{"formula": "monoclinic AuPd₄B", "sg": "#15", "xc": "r²SCAN", "plasma frequency [eV]": 4.90, "rms Fermi velocity [×10⁵ m/s]": 6.62, "resistivity times mean free path [×10⁻¹⁶ Ω m²]": 14.2, "lowest plasma frequency [eV]": 4.24, "highest plasma frequency [eV]": 5.31, "resistivity times mean free path along best axis [×10⁻¹⁶ Ω m²]": 12.2}
{"formula": "orthorhombic In₂Sc₅Y", "sg": "#55", "xc": "r²SCAN", "plasma frequency [eV]": 2.36, "rms Fermi velocity [×10⁵ m/s]": 2.74, "resistivity times mean free path [×10⁻¹⁶ Ω m²]": 27.3, "lowest plasma frequency [eV]": 2.30, "highest plasma frequency [eV]": 2.46, "resistivity times mean free path along best axis [×10⁻¹⁶ Ω m²]": 24.7}
{"formula": "ThMg3Rh4", "sg": "R-3m", "xc": "r²SCAN", "plasma frequency [eV]": 3.38, "rms Fermi velocity [×10⁵ m/s]": 4.93, "resistivity times mean free path [×10⁻¹⁶ Ω m²]": 22.3, "lowest plasma frequency [eV]": 2.35, "highest plasma frequency [eV]": 3.79, "resistivity times mean free path along best axis [×10⁻¹⁶ Ω m²]": 18.1}
{"formula": "orthorhombic Al₄AgCa", "sg": "#63", "xc": "r²SCAN", "plasma frequency [eV]": 4.37, "rms Fermi velocity [×10⁵ m/s]": 8.11, "resistivity times mean free path [×10⁻¹⁶ Ω m²]": 22.2, "lowest plasma frequency [eV]": 3.32, "highest plasma frequency [eV]": 5.56, "resistivity times mean free path along best axis [×10⁻¹⁶ Ω m²]": 14.6}